[r2SCAN] interstitial H in amorphous In-Sn-Zn oxide (In:Sn:Zn = 1:1:1), 150-atom sample no. 6, Fermi level at the conduction band minimum, against ½H2 (remark: a learned potential made the glass; the activation energy is too high, to judge by measurements on In-Ga-Zn oxides): lowest formation energy plus long-range migration barrier (charge +1) = -0.11 eV
[HSE06 (relaxed in HSE06)] interstitial H in amorphous In-Zn oxide (In:Zn = 1:5), 150-atom sample no. 6, Fermi level at the conduction band minimum, against ½H2 (remark: a learned potential made the glass; the activation energy is too high, to judge by measurements): lowest formation energy plus long-range migration barrier (charge +1) = 0.00 eV
[DD-PBE0] hydrogen interstitial (H_i) in amorphous In-Sn oxide with In:Sn = 5:1, Δμ = 0 relative to ½H2, EF = CBM, sample 1 with 155 atoms (remark: a learned potential made the glass; the activation energy is too high, to judge by measurements on In-Ga-Zn oxides): lowest formation energy plus long-range migration barrier (charge +1) = -0.12 eV
[HISS] hydrogen interstitial defect in amorphous In-Al-Zn oxide of metal composition In:Al:Zn = 3:1:2, Δμ = 0 relative to ½H2, EF = CBM, sample 2 with 154 atoms (remark: a learned potential made the glass; the activation energy is too high, to judge by measurements on In-Ga-Zn oxides): lowest formation energy plus long-range migration barrier (charge +1) = 0.62 eV
[r2SCAN] interstitial H in amorphous In-Ga-Zn oxide (In:Ga:Zn = 5:1:6), 162-atom sample no. 1, Fermi level at the conduction band minimum, against ½H2 (remark: a learned potential made the glass; the activation energy is too high, to judge by measurements): lowest formation energy plus long-range migration barrier (charge +1) = -0.30 eV
[HSE06 (relaxed in HSE06)] interstitial H in amorphous Ga-Zn oxide (Ga:Zn = 2:1), 168-atom sample no. 1, Fermi level at the conduction band minimum, against ½H2 (remark: a learned potential made the glass; the activation energy is too high, to judge by measurements): lowest formation energy plus long-range migration barrier (charge +1) = 1.07 eV
[r2SCAN] hydrogen interstitial defect in amorphous In-Ga-Zn oxide of metal composition In:Ga:Zn = 2:2:1, sample average, EF set to the CBM, μ = ½E(H2) (remark: a learned potential made the glass; the activation energy is too high, to judge by measurements): lowest formation energy plus long-range migration barrier (charge +1) = 0.01 eV
[DD-PBE0] hydrogen interstitial (H_i) in amorphous In-Zn oxide with In:Zn = 5:1, Δμ = 0 relative to ½H2, EF = CBM, sample 5 with 174 atoms (remark: a learned potential made the glass; the activation energy is too high, to judge by measurements): lowest formation energy plus long-range migration barrier (charge +1) = -0.02 eV
[HSE06 (relaxed in HSE06)] hydrogen interstitial defect in amorphous In-Ga-Zn oxide of metal composition In:Ga:Zn = 1:1:2, sample average, EF set to the CBM, μ = ½E(H2) (remark: a learned potential made the glass; the activation energy is too high, to judge by measurements): lowest formation energy plus long-range migration barrier (charge +1) = 0.27 eV